Simulation summary

DFT (r2SCAN) gives NiAl in Pm-3m (under a constant hydrostatic pressure of 8 GPa, in tension along [111], other stresses relaxed, stress and strain counted from the hydrostatic state) a bond distance r_Ni–Al (bond with the largest elongation, ε_tensile = 12.5%) of 2.749 Å.